{"formula": "an extra Ag atom in amorphous Na2Si2O5", "case": "mean over cells' lowest sites", "xc": "PBEsol on r2SCAN geometries", "remark": "not checked against measurements; a learned potential made the glass", "transition level above valence band (+1/-1) [eV]": 2.89}
{"formula": "AlN", "case": "interstitial O atom (O_i)", "xc": "HSE06 hybrid DFT", "remark": "a lower state may be missing; the host's gap may be too narrow; this method missed its lab check", "transition level above valence band (+1/0) [eV]": 1.10, "transition level below conduction band (+1/0) [eV]": 4.50, "transition level above valence band (0/-2) [eV]": 3.31, "transition level below conduction band (0/-2) [eV]": 2.29}
{"formula": "4H-SiC", "sg": "P63mc, hexagonal", "case": "interstitial B atom (B_i), total magnetic moment 0 μB for q = +3 and 1 μB for q = +2, metastable configuration at q = +2", "xc": "HSE06 hybrid DFT", "transition level above valence band (+3/+2) [eV]": 1.44, "transition level below conduction band (+3/+2) [eV]": 1.70}
{"formula": "BN", "sg": "F-43m, cubic", "case": "B-site C (C_B)", "xc": "HSE06 hybrid DFT", "remark": "the host's gap may be too narrow; this method missed its lab check", "transition level above valence band (+1/-1) [eV]": 5.15, "transition level below conduction band (+1/-1) [eV]": 0.64}